{"compound": "GaN(0001), with OH on three in four of the top Ga atoms and H2O on the rest", "system": "reaction O-H* + AlMe3 → O-AlMe2* + CH4 (first ligand exchange), 1.05 nm² cell", "method": "r2SCAN+rVV10", "remark": "the polar slab has an unscreened field", "product-state bond length of the newly formed Al–O bond [Å]": 1.87}
{"compound": "α-cristobalite SiO2(101) with 4.9 single silanols per nm²", "system": "reaction O-AlMe2* + MeOH → O-AlMe(OMe)* + CH4 (co-reactant's ligand exchange; following O-H* + AlMe3 → O-AlMe2* + CH4; the grafted Al is bonded to one O and one OH of the surface), 1.63 nm² cell", "method": "r2SCAN+rVV10", "product bond length r(Al–O) for the newly formed bond [Å]": 1.73, "product bond length r(H–O) for the newly formed bond [Å]": 0.97}
{"compound": "hydroxylated alpha-Al2O3 (0001) surface with 15.3 bridging OH groups per square nanometre", "system": "reaction O-SiMe3* + [AlMe2(OiPr)]2 → O-Al2Me3(OiPr)2* + SiMe4 (inhibitor's displacement; following O-H* + SiMe3(NMe2) → O-SiMe3* + HNMe2; the grafted Si is bonded to one O of the surface), 1.37 nm² supercell", "method": "r2SCAN+rVV10", "product-state bond length of the newly formed Al–O bond [Å]": 1.76}